{"compound": "CrMn₆Ti₅", "space_group": "Immm", "system": "at 2.5 GPa", "method": "DFT-PBEsol", "near-Fermi-level density of states (DOS, window half-width ≈ 0.4 eV) [states/eV per atom]": 0.918}
{"compound": "AgCu2MnSe4", "space_group": "P1", "method": "DFT-PBEsol", "near-Fermi-level density of states (DOS, window half-width ≈ 0.4 eV) [states/eV per atom]": 0.535, "degree of spin polarisation around EF [%]": 44.86, "maximum atom-resolved spin moment [Bohr magnetons]": 2.681, "energy difference ΔE with respect to the I-42m ordered configuration [meV/atom]": 5.727}
{"compound": "Ti3ZrC3", "space_group": "Cmcm", "system": "on the lattice of Ti3VC3", "method": "revTPSS", "near-Fermi-level density of states (DOS, window half-width ≈ 0.4 eV) [states/eV per atom]": 0.382}
{"compound": "Ge₃Pt₄SiZr₄", "space_group": "Pm", "method": "AM05", "near-Fermi-level density of states (DOS, window half-width ≈ 0.4 eV) [states/eV per atom]": 0.297}